tetragonal Pb₄CdTe₅ [I4/mmm] | PBEsol (remark: doubtful: the gap is so narrow that the bands may be inverted) | electron effective mass: 0.15 m_0
orthorhombic La₂I₅Br [Amm2] | rVV10 | electron effective mass: 1.45 m_0
tetragonal Sr₄SSe₃ [P4/mmm] | PBEsol (remark: doubtful) | electron effective mass: 0.38 m_0
tetragonal NaAlGeO₄ [I4̄] | r2SCAN | electron effective mass: 0.45 m_0